{"formula": "lithium barium bismuth antimonide Li4BaBiSb", "sg": "P2/m, no. 10", "xc": "GGA-PBEsol", "directional harmonic mean hole mass ⟨1/m_h*⟩⁻¹ [m_e]": 0.262, "ΔH_mix relative to Li4BaBi2 (R-3m) and Li4BaSb2 (R-3m) [meV per atom]": 1.006}
{"formula": "aluminum selenide Al2Se3", "sg": "Cmc2_1, no. 36", "xc": "DFT-LDA", "directional harmonic mean hole mass ⟨1/m_h*⟩⁻¹ [m_e]": 0.617}